When benzotriazole adsorbed on bare Co(0001) (coverage 1.19 per nm², intact) is calculated with r2SCAN+rVV10, the slab deformation energy is 0.44 eV, the ΔE_def of the adsorbate is 1.14 eV, the interaction energy between the deformed adsorbate and the deformed surface is -3.46 eV and the nonlocal dispersion component of E_ads is -0.89 eV.
We ran DFT-HSE06 on substitutional Ta (Ta(Si)) in diamond cubic silicon (Fd-3m, no. 227) (charge -1, spin 1, about Td symmetry, nucleus: Si with 4 Si at 2.34 to 2.36 Å, 3.89 Å from the atom with the most spin, mean of 12 alike) (remark: the isotropic part lacks core polarization) and found that its ²⁹Si A-tensor principal component of least magnitude is -25.4 MHz, its ²⁹Si principal hyperfine coupling constant (intermediate in magnitude) is -25.4 MHz and its largest-magnitude principal value of the ²⁹Si hyperfine tensor is -27.5 MHz.
When an O atom (bonded to 4 In at 2.11 to 2.32 Å) in amorphous In-Ga-Zn oxide (In:Ga:Zn = 5:1:6) (defect-free, quenched sample 1) is calculated with DFT-r2SCAN (remark: such values missed their lab check; a learned potential made the glass), the ¹⁷O C_Q is -2.52 MHz and the quadrupole asymmetry parameter η is 0.57.
When H(i) diffusion in AlTi2C (P63/mmc, no. 194) is calculated with r2SCAN+rVV10 on rescaled r2SCAN geometries (remark: not checked against measurements), the activation energy for migration in the (001) plane neglecting zero-point energy is 0.39 eV and the diffusion barrier in the (001) plane with r2SCAN zero-point correction is 0.35 eV.
When acac loss from adsorbed SiI3OC(CH3)(CHC(CH3)(O)), giving acac* + SiI3*, on Ni/Si-terminated NiSi(111) (acac: acetylacetonate) is calculated with optB88-vdW//rev-vdW-DF2 (remark: the same calculation in rev-vdW-DF2 missed its lab check; only an estimate, as no saddle converged), the apparent activation energy relative to the gas-phase reactant is -1.96 eV.
When Al(C2H5) adsorbed on the Al/Sc-terminated (111) surface of Al3Sc precovered with Al at 13.8 nm⁻² (1.16 nm² cell) is calculated with rev-vdW-DF2 (remark: this method missed its lab check on clean surfaces), the formation energy with Al(s), CH4(g) and H2(g) as reference states is 1.04 eV and the change in adsorbate binding energy from the clean surface (positive = weakened, negative = strengthened) is 0.26 eV.
We ran DFT-r2SCAN on an O atom (bonded to 2 In and 2 Zn; 3.59 Å from the defect) at interstitial H (charge +1; as a hydroxyl; nearest metals Zn at 2.3 Å, Ga at 2.5 Å, In at 2.6 Å, Zn at 2.8 Å and In at 2.9 Å) in low-density a-InGaZnO4 model with ρ = 5.53 g·cm⁻³ (remark: not checked against measurements; a learned potential made the glass; without the cell's charged background, about 0.2 eV higher per unit of positive charge; with the core hole its sign may differ) and found that its O 1s binding energy shift in the initial-state approximation, relative to the O mean in the pristine film is 0.18 eV and its initial-state O 1s core-level binding energy shift relative to the same atom in the defect-free structure is 0.36 eV.
When Mg on Si's site in 4H-SiC (P63mc) (on the quasi-cubic site of Si, net spin 1 μB at charge -1 and 0 μB at charge -2) is calculated with DFT-HSE06 (remark: such values missed their lab check), the relaxation energy in charge state -1, from the equilibrium geometry of charge state -2 is 0.33 eV, the S_HR in charge state -1, from the geometry of charge state -2 is 4.7, the ħΩ (charge -1, -1/-2 configuration coordinate) is 61 meV, the relaxation energy in charge state -2, from the equilibrium geometry of charge state -1 is 0.41 eV, the S_HR in charge state -2, from the geometry of charge state -1 is 5.3 and the ħΩ (charge -2, -1/-2 configuration coordinate) is 69 meV.